At the r²SCAN level, tetragonal CaRhGe3 (space group #107) shows a color coordinate L* of 76, a redness (a*) of 11, a CIELAB b* of 1 and a chroma in the CIE L*a*b* colour space of 11. According to r²SCAN+rVV10, monoclinic ordered RbI0.2Cl0.8 (space group #12) has an electron effective mass of 0.42 m₀. At the r²SCAN level, orthorhombic SrMgGa3 (space group #63) shows a mean atoms-in-molecules (AIM) charge on Sr of 1.35 e, a mean atoms-in-molecules (AIM) charge on Mg of 1.46 e and a mean atoms-in-molecules (AIM) charge on Ga of -0.94 e. At the r²SCAN+rVV10 level, monoclinic potassium amide (space group #11) shows an in-plane me* of 0.45 m₀, a me* (DOS) of 0.45 m₀, an effective conduction band density of states (300 K) of 7.6e+18 cm⁻³, a gap to the next-higher conduction band of 1.77 eV, a mh* of 1.9 m₀ and an in-plane hole effective mass of 1.3 m₀. According to r²SCAN, Pd2PtCu9 (space group P4/mmm) has an E_form of -0.1 eV/atom. At the r²SCAN+rVV10 level, monoclinic CsRbTlCl3 (space group #11) shows a first-neighbor distance r(Tl–Cl) of 3.04 Å, a first-neighbor distance r(Rb–Cl) of 3.24 Å and a first-neighbor distance r(Cs–Cl) of 3.45 Å. According to r²SCAN+rVV10, formic acid (CH2O2) has a mh* along c of 4.6 m₀, a hole mass along the a-axis of 7.9 m₀ and a m*h,b of 10 m₀. At the r²SCAN level, tetragonal CoNiRh4Ga2 (space group #123) shows a ratio of absorption cross-section to particle volume for a small sphere suspended in water at wavelengths of 400 to 700 nm of 11 μm²/μm³ and a ratio of absorption cross-section to particle volume for a small sphere suspended in water at wavelengths of 700 to 1350 nm of 3.4 μm²/μm³.